Simulation summary

Within PBEsol on HSE06 geometries, Be on C's site next to N on C's site in C (space group Fd-3m) (charge 0, spin 1/2, about Cs symmetry, nucleus: C with 3 C at 1.49 to 1.51 Å and 1 Be at 1.77 Å, with the most spin) is found to have an A<sub>iso</sub>(¹³C) of 52.9 MHz, a b(¹³C) (where A∥ = a + 2b) of 32.3 MHz and an integrated spin magnetization in the atom's Voronoi volume of 0.265 electrons.
The point defect Rh<sub>Hf</sub> in ordered Hf<sub>0.5</sub>Zr<sub>0.5</sub>O<sub>2</sub> (space group Pc, no. 7) (polar orthorhombic phase, Hf and Zr in alternate (001) planes, charge -2, spin 1/2, about C1 symmetry, nucleus: Hf with 7 O at 2.07 to 2.24 Å, 3.55 Å from the atom with the most spin) was studied in DFT-HSE06, where its integrated spin magnetization in the atom's Voronoi volume equals 0.000 electrons.
The reaction Sb(CH3)3(g) → Sb(CH3)2* + CH3* (dissociative adsorption) at two atoms of one trimer (bare As and bare As) on bare (111)B face of GaAs reconstructed with 2×2 periodicity (1.66 nm² cell) was studied in RPBE//r2SCAN+rVV10 (remark: r2SCAN+rVV10 missed its lab check on barriers; a lower path may exist; other bonds change too), where its energy barrier of the reverse step equals 1.17 eV.
The point defect Na<sub>Ni</sub> in Ni<sub>2</sub>Si (dinickel silicide) (space group Pnma, no. 62) (the lowest of the inequivalent sites) was studied in optB86b-vdW on r2SCAN geometries (remark: not checked against measurements), where its solution energy of Na relative to bulk Na and bulk Ni equals 2.55 eV.
O interstitial near the amorphous HfO<sub>2</sub>/amorphous InGa<sub>3</sub>Zn<sub>2</sub>O<sub>8</sub> interface (1.1 Å into the amorphous InGa3Zn2O8 from interface 1, bonded to 1 Hf + 1 O at charge +2, bonded to 1 Ga + 1 Hf + 1 In at charge -2) was studied in DFT-HSE06 (remark: one site in one model), where its total spin magnetisation in charge state 0 equals 0.00 Bohr magnetons, its length of the shortest bond formed by the O atom, with O, in the 0 charge state equals 1.430 Å and its IAO atomic charge of O for the defect in charge state 0 equals -0.42 e.
Within HSE06 on r2SCAN geometries, an In atom (bonded to 5 O; 3.36 Å from the defect) at an O vacancy holding two H (charge 0; as two H on metals; the missing O was bonded to 1 In, 1 Ga and 1 Zn; nearest metals Ga at 1.8 Å, Zn at 1.9 Å, In at 2.2 Å, Ga at 3.2 Å and Ga at 3.5 Å) in amorphous In-Ga-Zn-O (In:Ga:Zn = 3:2:1) (remark: such values missed their lab check, which had only other elements; a learned potential made the glass; the sign means little, as η is near 1) is found to have a C_Q (e²qQ/h) of ¹¹⁵In of -84 MHz.
low-density a-InGaZnO<sub>4</sub> (5.53 g/cm³) with interstitial H (mean over sites) was studied in HISS + transition-state theory with r2SCAN prefactors (remark: a learned potential made the glass; not checked against measurements), where its log10 proton hopping rate [s⁻¹], lowest-E<sub>a</sub> jump to a neighboring O, charge +1, 100 °C equals 3.7.
Within r2SCAN on HSE06 geometries, the P<sub>N</sub>–Mn<sub>Ga</sub> center in wurtzite gallium mononitride (space group P6<sub>3</sub>mc, no. 186) (charge 0, spin 2, about C3v symmetry, nucleus: N with 4 Ga at 1.98 to 2.01 Å, 2.65 Å from the atom with the most spin) (remark: in a test radical the isotropic part was over 25% off the all-electron value) is found to have an isotropic hyperfine parameter A<sub>iso</sub> of ¹⁴N of 1.06 MHz and a nitrogen-14 anisotropic hyperfine parameter (A∥ − a)/2 of 0.21 MHz.
The V<sub>O</sub>–V<sub>Hf</sub> center in m-hafnium(IV) oxide (on the O site with 3 Hf neighbours at a mean 2.08 Å, net spin 1 μB at charge -1 and 0 μB at charge -2) was studied in DFT-HSE06 (remark: one charge is never the lowest (negative U); the carrier changes its orbital on the way; the host also self-traps holes; from an extrapolated curve; such barriers missed their lab check, and real ones can be far lower), where its classical barrier for hole capture at charge state -2 (configuration-coordinate diagram) equals 0.00 eV.
Within HSE06-D3(BJ)//r2SCAN+rVV10, the reaction Al(CF3COO)2* + F* → Al vacancy + AlF(CF3COO)2(g) at a top Al atom (originally bonded to 3 F and 3 O) on fluorinated α-Al<sub>2</sub>O<sub>3</sub>(0001), θ(F) = 10.2 nm⁻² (in a rebuilt form of the surface, 1.37 nm² cell) (remark: not checked against measurements; the surface has many rebuilt forms, and lower ones may exist) is found to have a desorption energy of the etching product of 5.83 eV.
An O atom (neighbours Ga at 1.85 Å (which has 5 O), Ga at 1.87 Å (4 O), Ga at 2.02 Å (5 O); 1.45 Å from the defect) at an O vacancy (charge +2; the missing O was bonded to 3 Ga; nearest metals Ga at 1.8 Å, Ga at 2.0 Å, Ga at 2.4 Å, Ga at 3.2 Å and Ga at 3.2 Å) in amorphous Ga-Zn oxide (Ga:Zn = 5:1) was studied in HSE06 on r2SCAN geometries (remark: such values missed their lab check; a learned potential made the glass), where its NQCC C_Q for ¹⁷O equals 6.06 MHz and its η (EFG) equals 0.15.
The ligand transfer F* + SnCl4 → Cl* + SnFCl3, which hands Cl to a top Zr atom (originally bonded to 5 F and 3 O) on fluorinated m-ZrO<sub>2</sub>(-111), F areal density 18.0 × 10¹⁴ cm⁻² (1.33 nm² cell) was studied in r2SCAN+rVV10 (remark: the saddle may be that of another motion; the starting site has a lower form; the surface is metastable, as it has a lower form), where its zero-point vibrational energy correction to the barrier from the adsorbed state equals 0.00 eV and its ΔZPE‡ (separated reactants → TS) equals 0.02 eV.
the reaction SiH3CH3* → SiH2CH3* + H* on Si-terminated tetragonal MoSi2(112) precovered with 12.1 O per nm² (1.24 nm² cell) was studied in r2SCAN+rVV10//rev-vdW-DF2 (remark: the same calculation in rev-vdW-DF2 missed its lab check on clean surfaces' barriers; the layer has a lower arrangement that the search missed; the surface itself rearranges; may include a further rebuilding of the surface), where its transition-state energy relative to the gas-phase reactant equals 0.90 eV.
Within HSE06 band edges on the r2SCAN+rVV10 line-up, an MFM capacitor at V = 0 (film: Pca21 ZrO<sub>2</sub> (001), both electrodes: WN (0001) with N termination) (8 cation planes thick, NiAs-type WN strained to fit the film, abrupt single-domain model, polarization counted from cubic fluorite) (remark: this method missed its lab check; the electrode is strained by up to 6.8%; an electrode reconstructed) is found to have a conduction-band offset from the electrode Fermi level (P away from the interface) of 1.58 eV and a hole SBH at the interface on the head side of the polarization vector of 1.91 eV.
a single W adatom on Mo(110) with Cu in a quarter of its top layer was studied in r2SCAN+rVV10 (remark: the added element's arrangement is assumed), where its shortest distance to an Mo atom at the transition state of the lowest-barrier hop equals 2.27 Å, its z<sub>TS</sub> − z<sub>top</sub>(clean) for the lowest-barrier hop equals 1.72 Å, its Bader charge in the transition state (TS) of the easiest hop equals -0.06 e and its magnitude of the adatom's Hirshfeld magnetic moment (spin only) at the easiest hop's transition state equals 0.00 Bohr magnetons.
Within r2SCAN+rVV10, the band of the bend of OH bonded to Si (mixed with the Si-O stretch of OH bonded to Si; motion of the slab's own bonds; 2 modes per cell) at the reacting site before the step O-H* + SiMe3(NEt2) → O-SiMe2(NEt2)* + CH4 on alpha-cristobalite SiO<sub>2</sub> (101) surface carrying 4.9 × 10¹⁴ single silanols/cm² (1.6 nm² cell) (remark: not checked against measurements) is found to have an infrared intensity I<sub>⊥</sub> (per cell, field perpendicular to the surface plane) of 7.5 km/mol.
a bilayer of α-In2Se3-type In2Te3 (fourfold side down) on α-In2Se3-type In2Te3 (fourfold side up) in AcBbA CbBaC stacking (sites lettered from the bottom, anions in capitals) was studied in r2SCAN+rVV10 (remark: not checked against measurements), where its energy relative to AcBbA BaAcB stacking equals -4.60 meV per unit cell, its interlayer distance between facing atomic planes equals 3.334 Å, its ω<sub>shear</sub> (rigid layers) equals 11.1 cm⁻¹ and its interlayer breathing mode of rigid layers equals 16.8 cm⁻¹.
polar Pca2₁ Hf<sub>0.25</sub>Zr<sub>0.75</sub>O<sub>2</sub> containing Ga on 6.25% of cation sites together with compensating O-site vacancies on 1.56% of O sites (stress-free, one quasi-random Zr23Hf7Ga2O63 cell) was studied in r2SCAN+rVV10 (remark: not checked against measurements), where its lattice constant a equals 5.252 Å, its b-axis length equals 5.040 Å and its lattice constant c equals 5.070 Å.
Within TASK, near-interfacial V_O defect containing 2 added H atoms, a-ZrO<sub>2</sub> on a-SiO<sub>2</sub> (0.3 Å into the amorphous ZrO2 from interface 1) (remark: one site in one model; a metastable level in HSE06; the passivant doesn't stay bonded at the defect; the defect moves or rebonds away from this site; the same calculation in HSE06 missed its lab check) is found to have an E(+3/+2) − E<sub>V</sub>, with E<sub>V</sub> of amorphous ZrO<sub>2</sub> of 1.05 eV.
Ti(N(CH3)2)3Cp adsorbed on Si-terminated C54-TiSi2(111) precovered with 8.8 Cl per nm² (1.82 nm² cell) was studied in rev-vdW-DF2 (remark: this method missed its lab check on clean surfaces; may include a further rebuilding of the surface), where its formation energy relative to gas-phase Ti(N(CH<sub>3</sub>)<sub>2</sub>)3Cp equals -0.77 eV.
Within HSE06 on r2SCAN geometries, an O atom (bonded to 3 Ga; 2.65 Å from the defect) at an O vacancy (charge 0; the missing O was bonded to 1 In and 2 Ga; nearest metals Ga at 1.6 Å, Ga at 2.1 Å, In at 2.2 Å, Ga at 3.0 Å and Ga at 3.3 Å) in amorphous indium gallium oxide with an atomic In:Ga ratio of 1:5 (remark: such values missed their lab check; a learned potential made the glass) is found to have a NQCC C_Q for ¹⁷O of 6.03 MHz.
Within r2SCAN+rVV10, Zn<sub>0.67</sub>Mg<sub>0.33</sub>O in the flat-layer P6_3/mmc-type hexagonal structure (planarity imposed), cation sites 8.33% occupied by Sc and 4.17% vacant for charge neutrality (stress-free, one quasi-random Zn26Mg16Sc4O48 cell) (remark: not checked against measurements) is found to have an energy relative to the wurtzite phase of -9.0 meV per formula unit.
Within r2SCAN+rVV10, the etch step *Ga + *AsH2 + HF(g) → *Ga-F + AsH3(g) (HF turning AsH2 into AsH3, with its F going to Ga; once the site has reacted with 2 HF) on In<sub>0.5</sub>Ga<sub>0.5</sub>As(110) (clean surface) (1.46 nm² cell) (remark: not checked against measurements; a better way to the gas may need less; a higher saddle may lie on the way; the alloy is an ordered stand-in; the saddle covers only a later part of the step) is found to have an overall reaction barrier, taken as the greatest climb from any state to a later one on the energy profile including desorption of 1.23 eV.
Within r2SCAN+rVV10, initially bare Cu2O(111), after adsorbing 0.8 HBr per nm² (1.24 nm² cell) (remark: a rebuilt layer, which a real surface needn't reach; its electronic state is in doubt) is found to have a Bader charge before modification (mean), lifted surface Cu bonded to 1 added Br of 0.65 e, a mean q<sub>Bader</sub>(Cu) after modification, lifted surface Cu bonded to 1 added Br atoms of 0.54 e, a mean length of the intact back bonds to Cu, O before the modification (lifted surface Cu bonded to 1 Br of the added atoms) of 2.088 Å and a mean length of the intact back bonds to Cu, O after the modification (lifted surface Cu bonded to 1 Br of the added atoms) of 2.236 Å.
The Cu<sub>i</sub>–Sn<sub>Si</sub> center in diamond cubic elemental silicon (charge 0, spin 1/2, about C2v symmetry, nucleus: Si with 4 Si at 2.36 Å, 4.71 Å from the atom with the most spin, mean of 2 alike) was studied in PBEsol on HSE06 geometries (remark: probably depends on the cell's size; the isotropic part lacks core polarization), where its ²⁹Si isotropic hyperfine coupling constant equals -29.9 MHz and its b(²⁹Si) (A∥ = a + 2b) equals -0.26 MHz.
Within DFT-r2SCAN, Ti_i in CDO (SiCOH), CH3/Si = 2/3 (charge 0, mean over cells' lowest sites) (remark: this method missed its lab check; the glass is a bond-switching model) is found to have a NN distance around Ti of 1.85 Å.
Within RPBE//rev-vdW-DF2, the Langmuir–Hinshelwood step Ir(acac)3* + H* → Ir(acac)2* + Hacac* over Ir(100) (Hacac: acetylacetone (enol), acac: acetylacetonate) (remark: only an estimate, as no saddle converged) is found to have a transition-state energy relative to the separately adsorbed reactants of 2.18 eV.
Within r2SCAN on r2SCAN+rVV10 geometries, intact adsorbed HfF4 on adsorbate-free Co (0001) facet (coverage 1.19 per nm²) is found to have an adsorbate-modified work function of 5.80 eV.
Within ωB97M-V//r2SCAN+rVV10, F<sub>2</sub> on hydroxylated wurtzite ZnO (10-10) with 3.0 on-top OH, 3.0 bridging OH and 3.0 co-adsorbed H<sub>2</sub>O molecules per nm² (coverage 0.75 per nm², intact) (remark: not checked against measurements; at best metastable, as a reacted form is lower in r2SCAN+rVV10) is found to have an electronic adsorption energy ΔE<sub>ads</sub>, exothermic negative of 0.19 eV.
Within PBEsol on HSE06 geometries, B on Si's site next to Sc on Si's site in 4H-SiC (space group P63mc) (4H polytype, charge -1, spin 1/2, on the hexagonal site of Si and the quasi-cubic site of Si, about Cs symmetry, nucleus: C with 1 B at 1.74 Å and 3 Si at 1.89 Å, 2.71 Å from the atom with the most spin, mean of 2 alike) is found to have an A<sub>iso</sub>(¹³C) of 13.0 MHz, a b(¹³C) (where A∥ = a + 2b) of 3.25 MHz and an integrated spin magnetization in the atom's Voronoi volume of 0.030 electrons.
Within ωB97X-D3(BJ), the transition state of the gas-phase oxidative addition Rh(hfac)(CO) + HCl → RhH(hfac)Cl(CO) (singlet path, step 2 of 2; hfac: hexafluoroacetylacetonate) is found to have a magnitude of the imaginary wavenumber of 462 cm⁻¹ and a net charge of the first reactant fragment from Hirshfeld population analysis of 0.05 e.
Within rev-vdW-DF2, the reaction AlFI* → AlI* + F* on Al-terminated D023-ZrAl<sub>3</sub>(110) (remark: this method missed its lab check) is found to have a transition-state energy relative to the adsorbed reactant of 0.50 eV.